Relaxed structures from a DFT study of In at the coincidence interface of Cu(111) with two sheets of graphene

They can include metastable forms and reference structures, such as a clean host or a free molecule. Learned potentials proposed many of the starting structures, and made any amorphous part.

A periodic cell (Cu107In), relaxed in r2SCAN+rVV10:
108
Lattice="10.6787 0 0 0 10.6787 0 0 0 10.6787" pbc="T T T"
Cu 0.006 0 0
Cu 3.55 0 0
In 7.119 -0.001 0.001
Cu 1.778 1.784 0
Cu 5.279 1.838 0
Cu 8.959 1.84 0.001
Cu 0.018 3.579 0
Cu 3.541 3.578 0
Cu 7.119 3.567 0
Cu 1.779 5.339 0
Cu 5.335 5.339 0
Cu 8.902 5.339 0
Cu 0.019 7.099 0
Cu 3.54 7.1 0
Cu 7.118 7.112 0.001
Cu 5.278 8.84 -0.001
Cu 8.959 8.838 0.001
Cu 1.78 8.895 0
Cu 1.779 0 1.784
Cu 5.279 0.001 1.84
Cu 8.958 -0.001 1.841
Cu 0.016 1.791 1.792
Cu 3.542 1.791 1.791
Cu 7.12 1.839 1.841
Cu 1.779 3.566 1.786
Cu 5.328 3.575 1.791
Cu 8.91 3.577 1.791
Cu 0.006 5.34 1.786
Cu 3.553 5.339 1.786
Cu 7.118 5.339 1.784
Cu 1.78 7.112 1.786
Cu 5.326 7.103 1.79
Cu 8.91 7.102 1.792
Cu 7.117 8.839 1.84
Cu 0.017 8.886 1.792
Cu 3.543 8.888 1.791
Cu 0.019 -0.001 3.579
Cu 3.54 0 3.578
Cu 7.119 -0.001 3.568
Cu 1.779 1.786 3.566
Cu 5.328 1.791 3.576
Cu 8.911 1.791 3.577
Cu 0.006 3.566 3.566
Cu 3.553 3.566 3.566
Cu 7.119 3.579 3.579
Cu 1.78 5.339 3.564
Cu 5.333 5.339 3.566
Cu 8.905 5.34 3.566
Cu 0.006 7.112 3.566
Cu 3.553 7.112 3.565
Cu 7.118 7.1 3.578
Cu 1.78 8.892 3.566
Cu 5.327 8.887 3.576
Cu 8.91 8.886 3.576
Cu 1.78 0 5.339
Cu 5.334 0 5.34
Cu 8.902 -0.001 5.339
Cu 0.006 1.786 5.339
Cu 3.553 1.786 5.339
Cu 7.119 1.784 5.34
Cu 1.779 3.564 5.339
Cu 5.332 3.566 5.34
Cu 8.905 3.566 5.339
Cu 0.004 5.339 5.339
Cu 3.555 5.339 5.339
Cu 7.119 5.339 5.339
Cu 1.78 7.114 5.339
Cu 5.332 7.112 5.339
Cu 8.905 7.112 5.338
Cu 0.006 8.892 5.338
Cu 3.553 8.892 5.34
Cu 7.118 8.894 5.339
Cu 0.019 -0.001 7.099
Cu 3.54 0 7.101
Cu 7.119 0 7.111
Cu 1.779 1.786 7.113
Cu 5.327 1.791 7.103
Cu 8.91 1.791 7.102
Cu 0.006 3.566 7.113
Cu 3.553 3.566 7.113
Cu 7.119 3.579 7.1
Cu 1.779 5.339 7.115
Cu 5.332 5.339 7.113
Cu 8.905 5.339 7.113
Cu 0.006 7.112 7.112
Cu 3.553 7.112 7.113
Cu 7.118 7.1 7.1
Cu 1.779 8.892 7.113
Cu 5.327 8.887 7.103
Cu 8.91 8.886 7.102
Cu 5.279 0 8.839
Cu 7.119 1.839 8.839
Cu 7.119 8.838 8.839
Cu 8.958 10.678 8.838
Cu 1.778 0 8.895
Cu 0.015 1.791 8.887
Cu 3.542 1.791 8.887
Cu 1.779 3.566 8.893
Cu 5.328 3.575 8.888
Cu 8.91 3.576 8.888
Cu 0.006 5.339 8.893
Cu 3.553 5.339 8.893
Cu 7.119 5.34 8.895
Cu 1.78 7.112 8.893
Cu 5.327 7.102 8.888
Cu 8.91 7.102 8.887
Cu 0.015 8.887 8.887
Cu 3.542 8.887 8.887

A periodic cell (Cu108In), relaxed in r2SCAN+rVV10:
109
Lattice="10.6787 0 0 0 10.6787 0 0 0 10.6787" pbc="T T T"
Cu 0.068 7.151 0.07
Cu 3.488 7.151 0.068
In 1.779 0.075 1.778
Cu 5.412 0.12 1.779
Cu 8.824 0.118 1.779
Cu 7.117 1.825 1.779
Cu 3.629 1.901 1.778
Cu 10.607 1.9 1.779
Cu 1.779 3.625 1.778
Cu 5.442 3.556 1.778
Cu 8.792 3.553 1.778
Cu 3.819 5.235 1.777
Cu 10.41 5.232 1.777
Cu 7.119 5.383 1.778
Cu 1.773 6.086 1.779
Cu 5.378 7.152 1.778
Cu 8.858 7.153 1.778
Cu 1.782 8.171 1.777
Cu 3.853 9.043 1.78
Cu 7.117 8.956 1.778
Cu 10.387 9.04 1.779
Cu 3.487 7.15 3.486
Cu 0.069 7.15 3.488
Cu 3.637 0.079 3.638
Cu 7.119 0.051 3.589
Cu 10.599 0.078 3.638
Cu 5.372 1.839 3.595
Cu 8.864 1.839 3.595
Cu 1.778 1.9 3.628
Cu 3.603 3.595 3.603
Cu 7.117 3.614 3.596
Cu 10.633 3.596 3.604
Cu 5.374 5.392 3.598
Cu 8.861 5.392 3.599
Cu 7.118 7.165 3.57
Cu 5.382 8.938 3.606
Cu 8.855 8.938 3.605
Cu 1.779 5.234 3.823
Cu 1.778 9.041 3.85
Cu 5.331 7.164 5.331
Cu 8.904 7.163 5.332
Cu 5.37 0.047 5.371
Cu 8.865 0.047 5.371
Cu 1.778 0.119 5.412
Cu 3.594 1.839 5.372
Cu 7.118 1.835 5.363
Cu 10.641 1.839 5.372
Cu 1.778 3.555 5.443
Cu 5.362 3.618 5.362
Cu 8.874 3.618 5.362
Cu 3.6 5.393 5.375
Cu 7.117 5.404 5.358
Cu 10.636 5.393 5.375
Cu 1.778 7.152 5.377
Cu 3.604 8.939 5.38
Cu 7.118 8.93 5.361
Cu 10.631 8.938 5.382
Cu 7.117 0.041 7.117
Cu 3.588 0.05 7.117
Cu 10.647 0.051 7.118
Cu 1.779 1.825 7.117
Cu 5.362 1.834 7.117
Cu 8.873 1.833 7.118
Cu 3.596 3.614 7.117
Cu 7.118 3.622 7.118
Cu 10.639 3.614 7.118
Cu 1.778 5.383 7.118
Cu 5.359 5.404 7.118
Cu 8.877 5.404 7.118
Cu 3.569 7.165 7.117
Cu 7.118 7.166 7.118
Cu 10.666 7.166 7.118
Cu 5.36 8.93 7.117
Cu 8.875 8.93 7.117
Cu 1.778 8.957 7.117
Cu 1.779 0.119 8.823
Cu 1.778 3.554 8.793
Cu 5.369 0.046 8.864
Cu 8.865 0.047 8.865
Cu 3.595 1.839 8.863
Cu 7.117 1.833 8.872
Cu 10.641 1.839 8.863
Cu 5.362 3.618 8.873
Cu 8.873 3.617 8.873
Cu 3.599 5.392 8.86
Cu 7.118 5.404 8.877
Cu 10.636 5.392 8.861
Cu 1.778 7.152 8.858
Cu 5.331 7.164 8.903
Cu 8.905 7.164 8.905
Cu 3.604 8.938 8.854
Cu 7.118 8.931 8.875
Cu 10.63 8.938 8.853
Cu 1.779 5.233 10.413
Cu 1.776 9.042 10.383
Cu 3.637 0.077 10.597
Cu 7.117 0.051 10.647
Cu 10.598 0.079 10.598
Cu 5.371 1.838 10.64
Cu 8.863 1.838 10.641
Cu 1.779 1.9 10.608
Cu 3.603 3.595 10.631
Cu 7.117 3.613 10.639
Cu 10.633 3.593 10.632
Cu 5.374 5.392 10.636
Cu 8.86 5.392 10.635
Cu 5.381 8.939 10.63
Cu 8.855 8.939 10.631
Cu 7.118 7.166 10.665

A periodic cell (C52Cu83In), relaxed in r2SCAN+rVV10 with the first 38 atoms held:
136
Lattice="7.5521 4.3602 0 -7.5521 4.3602 0 0 0 22.0995" pbc="T T T"
C -0.976 0.972 15.995
C 1.734 1.643 15.992
C 3.09 1.979 15.993
C -0.589 2.314 15.988
C 0.766 2.649 15.987
C -2.912 2.985 15.992
C -1.557 3.321 15.987
C 3.477 3.32 15.992
C -5.236 3.655 15.992
C 4.833 3.656 15.995
C -3.881 3.991 15.993
C 1.154 3.991 15.98
C 2.509 4.326 15.987
C -6.204 4.662 15.993
C -1.17 4.662 15.98
C 0.186 4.997 15.978
C 5.22 4.997 15.995
C -3.493 5.333 15.992
C -2.138 5.668 15.987
C 2.897 5.668 15.988
C 4.252 6.003 15.995
C 0.573 6.339 15.98
C 1.929 6.674 15.987
C -1.75 7.01 15.988
C -0.395 7.345 15.987
C -0.008 8.686 15.992
Cu -1.072 1.363 19.25
Cu 5.219 3.543 19.25
Cu 3.962 5.725 19.25
Cu 1.446 1.365 19.251
Cu -4.851 3.544 19.251
Cu -2.331 3.541 19.253
Cu 0.188 3.544 19.256
Cu 2.705 3.545 19.253
Cu -3.59 5.722 19.251
Cu -1.074 5.722 19.256
Cu 1.443 5.726 19.256
Cu 0.183 7.905 19.253
Cu -2.328 2.092 1.217
Cu 0.19 2.092 1.218
Cu 2.707 2.091 1.218
Cu -6.105 4.273 1.219
Cu -3.587 4.271 1.218
Cu -1.07 4.272 1.219
Cu 1.448 4.272 1.218
Cu 3.966 4.271 1.217
Cu 6.482 4.273 1.217
Cu -2.328 6.452 1.219
Cu 0.188 6.453 1.219
Cu 2.706 6.452 1.218
Cu -1.069 1.366 3.264
Cu 1.448 1.366 3.267
Cu -4.847 3.545 3.265
Cu -2.328 3.545 3.264
Cu 0.191 3.546 3.264
Cu 2.707 3.545 3.263
Cu 5.224 3.544 3.264
Cu -3.587 5.723 3.265
Cu -1.069 5.725 3.267
Cu 1.447 5.726 3.264
Cu 3.965 5.725 3.263
Cu 0.187 7.907 3.265
Cu 0.184 0.638 5.313
Cu -3.59 2.816 5.308
Cu -1.068 2.819 5.309
Cu 1.447 2.817 5.314
Cu 3.962 2.81 5.308
Cu -4.85 4.994 5.313
Cu -2.331 4.994 5.314
Cu 0.187 4.998 5.314
Cu 2.703 4.996 5.307
Cu 5.22 4.997 5.307
Cu -1.076 7.176 5.313
Cu 1.439 7.179 5.309
Cu -2.324 2.094 7.344
Cu 3.966 4.268 7.346
Cu 2.704 6.454 7.347
Cu 0.196 2.098 7.354
Cu 2.711 2.085 7.354
Cu -6.11 4.273 7.355
Cu -3.587 4.265 7.354
Cu -1.061 4.273 7.355
Cu 1.455 4.276 7.353
Cu 6.478 4.275 7.352
Cu -2.33 6.445 7.354
Cu 0.186 6.458 7.354
Cu -1.009 1.368 9.386
Cu 1.45 1.366 9.394
Cu 0.192 3.547 9.393
Cu 2.68 3.492 9.389
Cu 5.256 3.492 9.388
Cu -4.876 3.596 9.392
Cu -2.297 3.595 9.389
Cu -3.584 5.723 9.395
Cu -1.067 5.725 9.394
Cu 1.39 5.726 9.389
Cu 0.19 7.908 9.393
In 3.967 5.724 9.8
C 0.407 1.326 12.727
C 1.762 1.662 12.714
C -0.561 2.333 12.747
C 2.15 3.004 12.733
C -5.209 3.675 12.749
C -0.174 3.674 12.723
C 1.181 4.01 12.733
C -2.498 4.345 12.742
C -1.142 4.681 12.722
C -4.822 5.016 12.725
C -3.466 5.352 12.726
C -0.755 6.022 12.713
C 0.6 6.357 12.731
C -3.079 6.693 12.736
C -1.723 7.029 12.734
C 0.988 7.699 12.73
C 0.019 8.705 12.732
C -1.915 1.998 12.798
C -4.241 2.67 12.802
C -2.884 3.005 12.794
C 3.505 3.339 12.766
C 6.216 4.009 12.76
C 3.892 4.68 12.817
C 5.25 5.016 12.811
C 1.568 5.352 12.76
C 2.923 5.687 12.813
Cu 0.185 0.638 21.277
Cu -3.592 2.816 21.277
Cu -1.073 2.816 21.279
Cu 1.445 2.817 21.279
Cu 3.961 2.815 21.277
Cu -4.85 4.996 21.277
Cu -2.333 4.995 21.279
Cu 0.185 4.997 21.281
Cu 2.703 4.997 21.279
Cu 5.219 4.997 21.276
Cu -1.075 7.177 21.278
Cu 1.443 7.178 21.279

A periodic cell (C52Cu83In), relaxed in r2SCAN+rVV10 with the first 38 atoms held:
136
Lattice="7.5521 4.3602 0 -7.5521 4.3602 0 0 0 22.0995" pbc="T T T"
C -0.976 0.972 15.995
C 1.734 1.643 15.992
C 3.09 1.979 15.993
C -0.589 2.314 15.988
C 0.766 2.649 15.987
C -2.912 2.985 15.992
C -1.557 3.321 15.987
C 3.477 3.32 15.992
C -5.236 3.655 15.992
C 4.833 3.656 15.995
C -3.881 3.991 15.993
C 1.154 3.991 15.98
C 2.509 4.326 15.987
C -6.204 4.662 15.993
C -1.17 4.662 15.98
C 0.186 4.997 15.978
C 5.22 4.997 15.995
C -3.493 5.333 15.992
C -2.138 5.668 15.987
C 2.897 5.668 15.988
C 4.252 6.003 15.995
C 0.573 6.339 15.98
C 1.929 6.674 15.987
C -1.75 7.01 15.988
C -0.395 7.345 15.987
C -0.008 8.686 15.992
Cu -1.072 1.363 19.25
Cu 5.219 3.543 19.25
Cu 3.962 5.725 19.25
Cu 1.446 1.365 19.251
Cu -4.851 3.544 19.251
Cu -2.331 3.541 19.253
Cu 0.188 3.544 19.256
Cu 2.705 3.545 19.253
Cu -3.59 5.722 19.251
Cu -1.074 5.722 19.256
Cu 1.443 5.726 19.256
Cu 0.183 7.905 19.253
Cu -2.324 2.097 1.218
Cu 0.194 2.097 1.218
Cu 2.713 2.098 1.219
Cu -6.099 4.278 1.218
Cu -3.581 4.277 1.219
Cu -1.064 4.276 1.22
Cu 1.453 4.277 1.22
Cu 3.97 4.278 1.218
Cu 6.487 4.278 1.218
Cu -2.323 6.457 1.218
Cu 0.194 6.457 1.219
Cu 2.711 6.457 1.218
Cu -1.062 1.373 3.265
Cu 1.457 1.373 3.265
Cu -4.837 3.554 3.265
Cu -2.32 3.553 3.268
Cu 0.197 3.551 3.266
Cu 2.715 3.553 3.268
Cu 5.232 3.553 3.264
Cu -3.577 5.734 3.265
Cu -1.061 5.732 3.265
Cu 1.455 5.732 3.266
Cu 3.971 5.734 3.265
Cu 0.197 7.914 3.264
Cu 0.197 0.646 5.309
Cu -3.582 2.828 5.314
Cu -1.063 2.824 5.315
Cu 1.456 2.824 5.315
Cu 3.974 2.827 5.314
Cu -4.834 5.009 5.31
Cu -2.319 5.006 5.315
Cu 0.196 5.001 5.31
Cu 2.711 5.006 5.314
Cu 5.226 5.009 5.308
Cu -1.062 7.186 5.308
Cu 1.454 7.187 5.309
Cu -6.087 4.287 7.348
Cu 6.493 4.287 7.346
Cu 0.203 6.46 7.349
Cu -2.322 2.105 7.354
Cu 0.203 2.098 7.356
Cu 2.728 2.105 7.355
Cu -3.569 4.29 7.354
Cu -1.052 4.278 7.357
Cu 1.459 4.277 7.357
Cu 3.975 4.289 7.353
Cu -2.307 6.467 7.354
Cu 2.713 6.467 7.354
Cu -1.084 1.433 9.39
Cu 1.497 1.432 9.394
Cu -4.77 3.56 9.39
Cu -2.313 3.56 9.393
Cu 0.206 3.559 9.397
Cu 2.726 3.558 9.394
Cu 5.185 3.56 9.389
Cu -3.567 5.739 9.394
Cu -1.08 5.689 9.395
Cu 1.494 5.686 9.394
Cu 3.98 5.739 9.391
In 0.209 7.923 9.804
C 1.667 1.674 12.744
C -2.012 2.009 12.74
C -0.656 2.344 12.743
C -4.335 2.68 12.744
C -2.979 3.016 12.725
C 2.055 3.015 12.719
C 3.41 3.351 12.726
C -0.269 3.686 12.726
C 1.086 4.022 12.726
C -2.592 4.357 12.723
C -1.237 4.692 12.732
C 3.797 4.693 12.734
C -4.916 5.028 12.745
C -3.561 5.363 12.726
C 1.474 5.363 12.747
C 2.829 5.699 12.738
C -3.174 6.705 12.737
C 0.312 1.339 12.776
C -5.302 3.686 12.774
C 6.119 4.022 12.8
C 7.476 4.358 12.816
C 5.152 5.028 12.76
C -0.851 6.033 12.772
C 0.505 6.368 12.792
C -1.819 7.04 12.777
C 0.894 7.71 12.812
Cu 0.188 0.64 21.278
Cu -3.59 2.819 21.277
Cu -1.072 2.818 21.279
Cu 1.448 2.818 21.279
Cu 3.965 2.819 21.278
Cu -4.846 5 21.278
Cu -2.33 4.999 21.279
Cu 0.187 4.999 21.281
Cu 2.705 4.999 21.278
Cu 5.222 4.999 21.276
Cu -1.071 7.18 21.279
Cu 1.445 7.18 21.279

A periodic cell (C52Cu83In), relaxed in r2SCAN+rVV10 with the first 38 atoms held:
136
Lattice="7.5521 4.3602 0 -7.5521 4.3602 0 0 0 22.0995" pbc="T T T"
C -0.976 0.972 15.995
C 1.734 1.643 15.992
C 3.09 1.979 15.993
C -0.589 2.314 15.988
C 0.766 2.649 15.987
C -2.912 2.985 15.992
C -1.557 3.321 15.987
C 3.477 3.32 15.992
C -5.236 3.655 15.992
C 4.833 3.656 15.995
C -3.881 3.991 15.993
C 1.154 3.991 15.98
C 2.509 4.326 15.987
C -6.204 4.662 15.993
C -1.17 4.662 15.98
C 0.186 4.997 15.978
C 5.22 4.997 15.995
C -3.493 5.333 15.992
C -2.138 5.668 15.987
C 2.897 5.668 15.988
C 4.252 6.003 15.995
C 0.573 6.339 15.98
C 1.929 6.674 15.987
C -1.75 7.01 15.988
C -0.395 7.345 15.987
C -0.008 8.686 15.992
Cu -1.072 1.363 19.25
Cu 5.219 3.543 19.25
Cu 3.962 5.725 19.25
Cu 1.446 1.365 19.251
Cu -4.851 3.544 19.251
Cu -2.331 3.541 19.253
Cu 0.188 3.544 19.256
Cu 2.705 3.545 19.253
Cu -3.59 5.722 19.251
Cu -1.074 5.722 19.256
Cu 1.443 5.726 19.256
Cu 0.183 7.905 19.253
Cu -2.329 2.093 1.217
Cu 0.189 2.093 1.219
Cu 2.707 2.092 1.218
Cu -6.104 4.274 1.218
Cu -3.587 4.273 1.218
Cu -1.069 4.273 1.22
Cu 1.449 4.272 1.22
Cu 3.966 4.272 1.218
Cu 6.482 4.274 1.218
Cu -2.327 6.453 1.219
Cu 0.189 6.453 1.219
Cu 2.707 6.453 1.218
Cu -1.071 1.368 3.265
Cu 1.448 1.367 3.265
Cu -4.845 3.547 3.264
Cu -2.327 3.547 3.265
Cu 0.19 3.547 3.268
Cu 2.708 3.544 3.265
Cu 5.225 3.546 3.267
Cu -3.585 5.726 3.265
Cu -1.067 5.727 3.265
Cu 1.449 5.726 3.265
Cu 3.966 5.726 3.265
Cu 0.189 7.907 3.264
Cu 0.182 0.64 5.308
Cu -3.59 2.818 5.308
Cu -1.074 2.82 5.314
Cu 1.445 2.816 5.315
Cu 3.964 2.815 5.314
Cu -4.848 4.998 5.309
Cu -2.326 5 5.31
Cu 0.189 4.998 5.315
Cu 2.703 4.992 5.309
Cu 5.218 4.998 5.313
Cu -1.071 7.179 5.314
Cu 1.445 7.178 5.309
Cu -6.105 4.277 7.347
Cu -3.582 4.276 7.346
Cu 2.708 6.45 7.347
Cu -2.333 2.097 7.353
Cu 0.185 2.095 7.355
Cu 2.709 2.087 7.356
Cu -1.063 4.28 7.355
Cu 1.453 4.268 7.356
Cu 3.964 4.267 7.354
Cu 6.481 4.28 7.352
Cu -2.319 6.454 7.355
Cu 0.198 6.458 7.354
Cu -1.069 1.37 9.391
Cu 1.42 1.42 9.394
Cu 0.191 3.549 9.395
Cu 2.711 3.545 9.395
Cu 5.229 3.547 9.39
Cu -2.268 3.55 9.39
Cu -1.064 5.73 9.394
Cu 1.423 5.676 9.395
Cu 3.996 5.674 9.389
Cu -3.552 5.777 9.393
Cu 0.134 7.912 9.389
In -4.843 3.548 9.805
C 0.331 1.369 12.74
C -0.637 2.376 12.728
C 2.073 3.047 12.727
C 3.428 3.382 12.729
C -0.25 3.717 12.719
C 1.105 4.053 12.718
C 6.139 4.053 12.73
C -1.219 4.724 12.727
C 3.816 4.724 12.742
C 5.171 5.059 12.74
C 1.492 5.395 12.744
C -0.832 6.065 12.726
C -3.156 6.736 12.732
C -1.8 7.072 12.726
C 1.686 1.705 12.751
C -1.993 2.04 12.751
C -4.316 2.71 12.81
C -2.96 3.046 12.786
C -5.286 3.718 12.813
C -2.574 4.388 12.763
C 7.495 4.388 12.752
C -4.898 5.061 12.793
C -3.542 5.395 12.767
C 2.848 5.729 12.774
C 0.523 6.401 12.751
C 0.909 7.742 12.783
Cu 0.185 0.638 21.277
Cu -3.592 2.817 21.278
Cu -1.074 2.817 21.278
Cu 1.444 2.816 21.279
Cu 3.962 2.816 21.277
Cu -4.85 4.997 21.278
Cu -2.332 4.997 21.279
Cu 0.186 4.997 21.281
Cu 2.703 4.997 21.279
Cu 5.219 4.997 21.276
Cu -1.073 7.178 21.279
Cu 1.444 7.178 21.279

A periodic cell (C52Cu83In), relaxed in r2SCAN+rVV10 with the first 38 atoms held:
136
Lattice="7.5521 4.3602 0 -7.5521 4.3602 0 0 0 22.0995" pbc="T T T"
C -0.976 0.972 15.995
C 1.734 1.643 15.992
C 3.09 1.979 15.993
C -0.589 2.314 15.988
C 0.766 2.649 15.987
C -2.912 2.985 15.992
C -1.557 3.321 15.987
C 3.477 3.32 15.992
C -5.236 3.655 15.992
C 4.833 3.656 15.995
C -3.881 3.991 15.993
C 1.154 3.991 15.98
C 2.509 4.326 15.987
C -6.204 4.662 15.993
C -1.17 4.662 15.98
C 0.186 4.997 15.978
C 5.22 4.997 15.995
C -3.493 5.333 15.992
C -2.138 5.668 15.987
C 2.897 5.668 15.988
C 4.252 6.003 15.995
C 0.573 6.339 15.98
C 1.929 6.674 15.987
C -1.75 7.01 15.988
C -0.395 7.345 15.987
C -0.008 8.686 15.992
Cu -1.072 1.363 19.25
Cu 5.219 3.543 19.25
Cu 3.962 5.725 19.25
Cu 1.446 1.365 19.251
Cu -4.851 3.544 19.251
Cu -2.331 3.541 19.253
Cu 0.188 3.544 19.256
Cu 2.705 3.545 19.253
Cu -3.59 5.722 19.251
Cu -1.074 5.722 19.256
Cu 1.443 5.726 19.256
Cu 0.183 7.905 19.253
Cu -2.328 2.095 1.217
Cu 0.189 2.095 1.218
Cu 2.707 2.095 1.218
Cu -6.105 4.275 1.219
Cu -3.588 4.275 1.219
Cu -1.07 4.275 1.219
Cu 1.449 4.275 1.219
Cu 3.966 4.275 1.218
Cu 6.483 4.274 1.218
Cu -2.328 6.455 1.219
Cu 0.189 6.455 1.219
Cu 2.706 6.456 1.219
Cu -1.069 1.369 3.264
Cu 1.448 1.369 3.266
Cu -4.845 3.55 3.268
Cu -2.328 3.55 3.264
Cu 0.19 3.55 3.264
Cu 5.224 3.55 3.267
Cu 2.708 3.55 3.265
Cu -3.588 5.73 3.266
Cu -1.07 5.73 3.266
Cu 1.449 5.73 3.266
Cu 3.967 5.731 3.264
Cu 0.189 7.908 3.266
Cu 0.186 0.637 5.309
Cu -3.589 2.824 5.314
Cu -1.072 2.822 5.308
Cu 1.445 2.823 5.31
Cu 3.961 2.824 5.314
Cu -4.851 5.002 5.315
Cu -2.336 5.004 5.31
Cu 0.186 5.002 5.31
Cu 2.708 5.005 5.31
Cu 5.223 5.003 5.313
Cu -1.074 7.18 5.314
Cu 1.445 7.181 5.315
Cu 0.191 2.096 7.347
Cu -1.072 4.281 7.349
Cu 1.453 4.282 7.348
Cu -2.321 2.103 7.352
Cu 2.702 2.102 7.356
Cu -6.106 4.274 7.357
Cu -3.59 4.285 7.356
Cu 3.971 4.285 7.353
Cu 6.487 4.273 7.353
Cu -2.334 6.459 7.356
Cu 0.19 6.453 7.355
Cu 2.714 6.461 7.355
Cu -1.097 1.324 9.387
Cu 1.479 1.325 9.397
Cu -4.845 3.555 9.396
Cu -2.387 3.554 9.393
Cu 2.77 3.554 9.39
Cu 5.229 3.554 9.39
Cu -3.584 5.734 9.397
Cu 3.968 5.734 9.389
Cu -1.096 5.786 9.394
Cu 1.48 5.785 9.392
Cu 0.192 7.915 9.395
In 0.192 3.555 9.806
C -4.256 2.64 12.724
C -2.901 2.975 12.743
C 3.489 3.31 12.742
C -5.225 3.645 12.721
C 6.2 3.98 12.734
C -2.514 4.317 12.749
C 3.876 4.652 12.737
C -4.838 4.987 12.727
C 5.232 4.987 12.739
C -3.482 5.323 12.728
C 2.908 5.658 12.741
C 0.585 6.328 12.748
C -3.095 6.664 12.728
C -1.74 6.999 12.729
C 0.972 7.67 12.727
C 0.003 8.676 12.74
C 0.391 1.296 12.774
C 1.746 1.633 12.761
C -1.933 1.968 12.764
C -0.578 2.301 12.801
C 2.135 2.974 12.778
C -0.191 3.645 12.813
C 1.167 3.982 12.805
C -1.16 4.653 12.784
C 1.553 5.323 12.769
C -0.772 5.993 12.754
Cu 0.185 0.638 21.278
Cu -3.591 2.818 21.277
Cu -1.073 2.818 21.279
Cu 1.445 2.818 21.279
Cu 3.961 2.818 21.278
Cu -4.85 4.998 21.277
Cu -2.334 4.997 21.279
Cu 0.185 4.998 21.282
Cu 2.704 4.999 21.279
Cu 5.22 4.998 21.276
Cu -1.075 7.178 21.278
Cu 1.443 7.179 21.279

A periodic cell (C52Cu83In), relaxed in r2SCAN+rVV10 with the first 38 atoms held:
136
Lattice="7.5521 4.3602 0 -7.5521 4.3602 0 0 0 22.0995" pbc="T T T"
C -0.976 0.972 15.995
C 1.734 1.643 15.992
C 3.09 1.979 15.993
C -0.589 2.314 15.988
C 0.766 2.649 15.987
C -2.912 2.985 15.992
C -1.557 3.321 15.987
C 3.477 3.32 15.992
C -5.236 3.655 15.992
C 4.833 3.656 15.995
C -3.881 3.991 15.993
C 1.154 3.991 15.98
C 2.509 4.326 15.987
C -6.204 4.662 15.993
C -1.17 4.662 15.98
C 0.186 4.997 15.978
C 5.22 4.997 15.995
C -3.493 5.333 15.992
C -2.138 5.668 15.987
C 2.897 5.668 15.988
C 4.252 6.003 15.995
C 0.573 6.339 15.98
C 1.929 6.674 15.987
C -1.75 7.01 15.988
C -0.395 7.345 15.987
C -0.008 8.686 15.992
Cu -1.072 1.363 19.25
Cu 5.219 3.543 19.25
Cu 3.962 5.725 19.25
Cu 1.446 1.365 19.251
Cu -4.851 3.544 19.251
Cu -2.331 3.541 19.253
Cu 0.188 3.544 19.256
Cu 2.705 3.545 19.253
Cu -3.59 5.722 19.251
Cu -1.074 5.722 19.256
Cu 1.443 5.726 19.256
Cu 0.183 7.905 19.253
Cu -2.326 2.094 1.224
Cu 0.19 2.094 1.225
Cu 2.704 2.098 1.228
Cu -6.103 4.276 1.233
Cu -3.586 4.276 1.225
Cu -1.068 4.275 1.22
Cu 1.45 4.277 1.226
Cu 3.967 4.276 1.232
Cu 6.484 4.27 1.228
Cu -2.328 6.455 1.225
Cu 0.193 6.455 1.226
Cu 2.713 6.459 1.228
Cu -1.066 1.356 3.269
Cu 1.444 1.373 3.285
Cu 5.226 3.543 3.285
Cu -4.837 3.556 3.285
Cu -2.325 3.551 3.27
Cu 0.193 3.551 3.27
Cu 2.705 3.556 3.285
Cu -3.596 5.738 3.27
Cu -1.066 5.731 3.27
Cu 1.464 5.739 3.271
Cu 3.976 5.733 3.285
Cu 0.195 7.904 3.285
Cu 0.189 0.627 5.339
Cu -3.583 2.826 5.344
Cu -1.069 2.781 5.292
Cu 1.444 2.826 5.345
Cu 3.951 2.83 5.339
Cu -4.859 5.012 5.339
Cu -2.364 5.023 5.293
Cu 0.226 5.024 5.292
Cu 2.72 5.012 5.339
Cu 5.225 4.987 5.337
Cu -1.069 7.177 5.345
Cu 1.462 7.191 5.339
Cu -2.361 2.041 7.406
Cu 0.233 2.042 7.408
Cu 2.716 2.098 7.404
Cu -6.099 4.281 7.405
Cu -3.652 4.277 7.41
Cu 1.524 4.277 7.41
Cu 3.971 4.279 7.402
Cu 6.489 4.284 7.402
Cu -2.355 6.521 7.409
Cu 0.226 6.523 7.411
Cu 2.708 6.459 7.404
In -1.064 4.28 7.455
Cu -1.063 1.391 9.449
Cu 1.474 1.368 9.459
Cu -4.858 3.542 9.46
Cu 2.732 3.541 9.458
Cu 5.235 3.576 9.454
Cu -3.568 5.728 9.455
Cu 1.444 5.728 9.455
Cu 3.951 5.725 9.454
Cu 0.194 7.939 9.458
Cu -2.373 3.527 9.579
Cu 0.243 3.53 9.582
Cu -1.061 5.79 9.582
C 0.323 1.307 12.723
C 1.678 1.643 12.716
C -2 1.978 12.731
C -0.645 2.313 12.729
C -4.325 2.65 12.719
C -2.969 2.985 12.724
C 2.066 2.985 12.717
C 3.421 3.32 12.719
C -5.293 3.656 12.713
C -0.258 3.655 12.722
C 1.097 3.991 12.717
C 6.132 3.991 12.725
C -2.582 4.326 12.721
C 7.487 4.326 12.72
C -1.226 4.662 12.722
C 3.808 4.662 12.722
C -4.906 4.997 12.714
C 5.164 4.997 12.729
C -3.55 5.333 12.717
C 1.485 5.333 12.716
C 2.84 5.668 12.72
C -0.839 6.003 12.716
C 0.517 6.339 12.716
C -3.163 6.674 12.72
C -1.808 7.01 12.721
C 0.904 7.68 12.714
Cu 0.185 0.637 21.284
Cu -3.59 2.818 21.281
Cu -1.073 2.816 21.281
Cu 1.444 2.818 21.283
Cu 3.961 2.818 21.284
Cu -4.851 4.999 21.284
Cu -2.333 4.998 21.281
Cu 0.187 4.999 21.283
Cu 2.705 4.999 21.284
Cu 5.221 4.996 21.282
Cu -1.074 7.177 21.283
Cu 1.445 7.18 21.285
